compound, symmetry, case, lab value, functional, result
chalcopyrite AgInSe2, #122, -, "density = 5.81 g/cm³ (chalcopyrite, X-ray), cohesive energy = 3.122 eV per atom (heat of atomization)", PBE, ρ_calc 5.46 g/cm3; energy relative to competing phases -46 meV atom⁻¹; atomization energy per atom 2.94 eV atom⁻¹; DOS(EF) 0.00 per eV per atom
AgInCr4S8 thiospinel, -, -, -, r2SCAN, ρ_calc 4.25 g/cm3; energy relative to competing phases -41 meV atom⁻¹; atomization energy per atom 4.01 eV atom⁻¹
Fe2ClF5, #109, -, -, r²SCAN+U, ρ_calc 2.68 g/cm3; energy relative to competing phases 42 meV atom⁻¹
B2 CoGa, -, treated as non-magnetic, -, r2SCAN, ρ_calc 9.29 g/cm3; atomization energy per atom 3.94 eV atom⁻¹; DOS(EF) 0.48 per eV per atom
EuMn2As2, #164, -, -, r2SCAN, ρ_calc 6.16 g/cm3; atomization energy per atom 3.82 eV atom⁻¹; DOS(EF) 0.16 per eV per atom
KLaGeSe4, #4, -, -, PBE, ρ_calc 4.17 g/cm3; energy relative to competing phases 7 meV atom⁻¹; atomization energy per atom 3.95 eV atom⁻¹
Ce12Ni2Sn3, #139, -, -, r2SCAN, ρ_calc 7.86 g/cm3; atomization energy per atom 4.29 eV atom⁻¹; DOS(EF) 1.40 per eV per atom
Nd5GaSb3, #193, -, -, r2SCAN, ρ_calc 7.48 g/cm3; energy relative to competing phases 42 meV atom⁻¹; DOS(EF) 0.72 per eV per atom
ordered Fe3Ga0.5Al0.5, #123, -, -, r2SCAN, ρ_calc 7.42 g/cm3; energy relative to competing phases 4 meV atom⁻¹; atomization energy per atom 4.45 eV atom⁻¹; DOS(EF) 0.40 per eV per atom
Y2CdTe4, #74, -, -, r²SCAN+rVV10, ρ_calc 5.82 g/cm3; energy relative to competing phases 87 meV atom⁻¹; atomization energy per atom 4.13 eV atom⁻¹
huntite-type ErFe3(BO3)4, #155, -, -, PBE, ρ_calc 4.65 g/cm3; energy relative to competing phases 61 meV atom⁻¹
SrCa2Ge2O7, #139, -, -, r2SCAN, ρ_calc 5.15 g/cm3; atomization energy per atom 5.40 eV atom⁻¹
Li5Cr3O8, #22, -, -, r²SCAN+U, ρ_calc 3.96 g/cm3; energy relative to competing phases 30 meV atom⁻¹; DOS(EF) 0.21 per eV per atom
Y2O2S, #62, -, Y2O2S (P-3m1): density = 4.9 g/cm³ (Tb-activated phosphor), r2SCAN, ρ_calc 4.91 g/cm3; energy relative to competing phases 97 meV atom⁻¹; atomization energy per atom 6.79 eV atom⁻¹
AcF3, P63/mmc, -, AcF3 (P-3c1): density = 7.88 g/cm³ (printed as specific gravity), r2SCAN, ρ_calc 7.78 g/cm3; energy relative to competing phases 12 meV atom⁻¹; atomization energy per atom 6.11 eV atom⁻¹
EuInN, P4/nmm, -, -, r2SCAN, ρ_calc 8.09 g/cm3; energy relative to competing phases -50 meV atom⁻¹; atomization energy per atom 3.91 eV atom⁻¹; DOS(EF) 0.77 per eV per atom
Ni3Si, #221, -, density = 7.9 g/cm³ (cubic), BEEF-vdW, ρ_calc 7.76 g/cm3; DOS(EF) 0.52 per eV per atom
MgCuAu8, #83, -, -, r2SCAN, ρ_calc 16.32 g/cm3; energy relative to competing phases 8 meV atom⁻¹; atomization energy per atom 3.47 eV atom⁻¹; DOS(EF) 0.27 per eV per atom
La2GeICl, R3m, -, -, r²SCAN+D4, ρ_calc 4.94 g/cm3; energy relative to competing phases 3 meV atom⁻¹
PbHfS3, #62, -, "density = 6.84 g/cm³ (orthorhombic, X-ray density)", r2SCAN, ρ_calc 6.94 g/cm3; energy relative to competing phases 45 meV atom⁻¹; atomization energy per atom 4.93 eV atom⁻¹
La4Co3O10, #42, -, -, r²SCAN+U, ρ_calc 7.13 g/cm3; energy relative to competing phases 23 meV atom⁻¹
AgV3S6, #157, -, -, PBEsol, ρ_calc 4.06 g/cm3; DOS(EF) 0.37 per eV per atom
FeRe3O12, #214, -, -, r²SCAN+U, ρ_calc 2.54 g/cm3; energy relative to competing phases 35 meV atom⁻¹
U2PtC2, #139, -, -, r²SCAN+rVV10, ρ_calc 14.74 g/cm3; energy relative to competing phases -15 meV atom⁻¹; atomization energy per atom 7.18 eV atom⁻¹; DOS(EF) 0.63 per eV per atom